DFT results

| crystal | case | theory | remark | surface stress along the 5.13 Å cell edge (tensile positive) [N/m] | surface stress perpendicular to the 5.13 Å cell edge (tensile positive) [N/m] | magnitude of the surface shear stress along the 5.13 Å cell edge [N/m] |
|---|---|---|---|---|---|---|
| unsupported (010) nanosheet comprising 6 cationic layers of m-ZrO2 (P21/c) | with 1 adsorbed HCl per face in a 27 Å² surface unit cell | r²SCAN+rVV10 | not checked against measurements | -0.55 | 0.59 | 1.98 |